V_O in low-density a-InGaZnO4 (5.53 g/cm³), 168-atom sample no. 7, Fermi level at the conduction band minimum, against ½O2 | DD-PBE0 (remark: a learned potential made the glass; not checked against measurements) | combined formation (lowest) and long-range migration energy, E_f + E_b, in the +2 charge state: 5.03 eV